Crystal	Case	Theory	Magnetic moment summed over the atomic spheres of the GeH₂ at 248.9 fs [μB]	Magnetic moment summed over the atomic spheres of the GeH₂ at 304.2 fs [μB]	Magnetic moment summed over the atomic spheres of the GeH₂ at 359.31 fs [μB]
Si₀.₅Ge₀.₅(100)(2×1) with one H at each end of every dimer, after taking up 2.4 × 10¹⁴ HCl/cm²	recoil ejection of GeH2 from the surface, 5.174 eV center-of-mass recoil of GeH₂ along the outward normal, with its Ge atom 3.11 Å below the highest atom and 2 Ge-Ge bonds to the substrate, cell area 1.22 nm², T = 0 K, one trajectory	r²SCAN molecular dynamics	0.00	0.00	0.00